First-principles data

Formula; Case; Functional; Remark; Cu-N bond length in the transition state (breaking bond) [angstrom]; q_ads(TS), net Bader charge [e]; E_ZPE(TS) − E_ZPE(IS) [eV]
reaction Cu(Me-amd)* → Cu* + Me-amd* on Al-terminated θ-CuAl2(001) precovered with 6.8 CH3 per nm²; 1.46 nm² cell, Me-amd: N,N'-dimethylacetamidinate; rev-vdW-DF2; "the saddle has no imaginary mode on a rigid slab; the surface itself rearranges; the layer rearranges into a higher form than its reference, and a lower one may exist"; 2.32; -1.98; -0.02